We ran GGA-PBEsol on the (10-10) surface of lonsdaleite (C) (P63/mmc) (8.7 Å film, hydrogen-capped) and found that its excess energy per unit surface area vs. the bulk and free H2 molecules is -0.646 J m⁻². When Si(001) surface (10.9 Å film, hydrogen-capped) is calculated with GGA-PBE (remark: doubtful: it includes the strain energy of another functional's geometry), the excess energy per unit surface area vs. the bulk and free H2 molecules is 0.416 J m⁻². When Ge(110) surface (Ia-3, #206) (4.9 Å film, hydrogen-capped) is calculated with MACE-MPA-0 (machine-learned potential), the excess energy per unit surface area vs. the bulk and free H2 molecules is 0.220 J m⁻². We ran PET-MAD-S 1.6 (machine-learned potential) on Si5 Sn1(11-20) surface (P3m1, #156) (7.9 Å film, hydrogen-capped) and found that its excess energy per unit surface area vs. the bulk and free H2 molecules is 0.191 J m⁻².